First-principles data

* Sc2Al3Ge in R-3m: DFT-r2SCAN Ge 4p electron count per atom (filled states) 3.1, E_F-referenced center of mass of the occupied Ge 4p partial DOS -4.04 eV
* Ti4NiZn5 in P4/mmm: DFT-r2SCAN Ni magnetic moment 0.14 Bohr magnetons
* rhombohedral cadmium selenide in R3m, #160: r2SCAN+rVV10 energy offset between the first and second valence bands 0.00 eV
* trigonal ReLiRbCl₆ in P3̄1c, #163: r2SCAN+rVV10 heat of formation -1.52 eV per atom
* trigonal N₂H₈CrF₆ in P3̄m1, #164: r2SCAN+U+rVV10 hole eff. mass (ab plane) 15 m_e, c-axis hole effective mass 12 m_e
* rhombohedral In₃PbNa₃O₈ in R3̄m, #166: DFT-r2SCAN E_hull 36 meV per atom, crystal binding energy relative to isolated atoms 4.08 eV per atom, mass per unit volume 6.14 g/cm3, formation energy with SOC -1.664 eV per atom
* rhombohedral HfH₂S in R3m, #160: DFT-r2SCAN heat of formation -1.00 eV per atom
* RbCO2F in P21/m: r2SCAN shifted to the HSE06 gap direct absorption edge (α = 1 μm⁻¹) 8.16 eV, computed absorption edge offset above E_g 1.16 eV, direct absorption edge (α = 10 μm⁻¹) 8.80 eV, direct absorption coefficient at 589 nm 0.00 per μm, theoretical maximum power conversion efficiency of a 0.5 μm thick solar cell from direct absorption 0.0 %
* Rb3Hg4F12 in Im-3: DFT-r2SCAN mean atoms-in-molecules (AIM) basin volume for Rb 25.3 Å3, mean atoms-in-molecules (AIM) basin volume for Hg 17.4 Å3, mean atoms-in-molecules (AIM) basin volume for F 15.5 Å3
* orthorhombic GaPtRh in Pnma, #62: DFT-r2SCAN Ga 4p electron count per atom (filled states) 2.1, E_F-referenced center of mass of the occupied Ga 4p partial DOS -4.37 eV
* Mo3Al2GeSi3 in C2: DFT-r2SCAN average volume per atom 14.2 Å^3/atom
* tetragonal Cu₂MgSr₂ in P4/mbm, #127: DFT-r2SCAN interband imaginary permittivity ε″ at 0.5 eV 59, interband imaginary permittivity ε″ at 0.75 eV 41, interband imaginary permittivity ε″ at 1 eV 34, interband imaginary permittivity ε″ at 1.25 eV 26, interband imaginary permittivity ε″ at 1.5 eV 21, interband imaginary permittivity ε″ at 2 eV 7.1
* K2MgSnSe4 in I-42m: r2SCAN+rVV10 electron effective mass in the ab plane 0.57 m_e, electron effective mass along c 0.32 m_e
* orthorhombic PbRb₂Br₃Cl in Immm, #71: r2SCAN+rVV10 shifted to the HSE06 gap refractive index for 589 nm light polarised parallel to the a-axis 1.89, real part of the refractive index for E ∥ b at 589 nm 2.04, n (E ∥ c, λ = 589 nm) 1.89
* orthorhombic GaIrNb₁₄ in Cmmm, #65: DFT-r2SCAN D(E_F) with spin-orbit interaction 0.82 per eV per atom
* trigonal WTiNiO₆ in P3̄1c, #163: r2SCAN+U electron effective mass m_n* (density of states) 10 m_e, effective density of states at the conduction band edge at room temperature 8.5e+20 cm⁻³, spacing of the two lowest conduction bands in the spin channel of the CBM 0.05 eV, m_h* 3.4 m_e, hole density-of-states effective mass 9.5 m_e, effective density of states at the valence band edge at room temperature 7.4e+20 cm⁻³
* orthorhombic HfScCuS₄ in Imma, #74: DFT-r2SCAN G 39.3 GPa, Young's modulus of elasticity 102 GPa, Poisson coefficient 0.30, mass per unit volume 4.92 g/cm3, hydrostatic bulk modulus 85.9 GPa, elastic anisotropy index Aᵁ 0.27
* hexagonal GaNiNb in P6̄m2, #187: DFT-r2SCAN nearest-neighbour Ni–Ga distance 2.40 Å, nearest-neighbour Nb–Ni distance 2.79 Å
* triclinic SnIrMg₄ in P1̄, #2, 193Ir Mössbauer spectrum: DFT-r2SCAN Ir IS vs. Ir metal 1.04 mm/s
* monoclinic MnZn₂Br₈ in C2/m, #12: DFT-HSE06 computed bandgap 0.54 eV
* rhombohedral Y₂SiSe in R3̄m, #166: DFT-r2SCAN average volume per atom 24.9 Å^3/atom
* cubic GaFeMn₂ in Fm3̄m, #225: DFT-r2SCAN heat of formation -0.09 eV per atom
* tetragonal PtNa₂Br₄ in I4/mmm, #139: r2SCAN+rVV10 Pt 5d electron count per atom (filled states) 8.8, mean energy of the filled platinum 5d states measured from the valence band edge -1.66 eV, Br 4p electron count per atom (filled states) 5.5, mean energy of the filled bromine 4p states measured from the valence band edge -2.60 eV
* orthorhombic Bi₂PdK₂ in Cmcm, #63: r2SCAN+rVV10 Bi 6p electron count per atom (filled states) 3.7, mean energy of the filled bismuth 6p states measured from the valence band edge -1.70 eV